Computed values

LiMn2AsO6 (R3), ion: Li, by: vacancy, directions: 1; a learned potential (on structures that it relaxed and DFT didn't); Li vacancy migration barrier along the lowest-energy path (machine-learning potential) 1.44 eV
lithium lanthanum orthosilicate (LiLaSiO₄) (I4̄, tetragonal), ion: Li, by: vacancy, directions: 1; a learned potential (on structures that it relaxed and DFT didn't); Li vacancy migration barrier along the lowest-energy path (machine-learning potential) 2.65 eV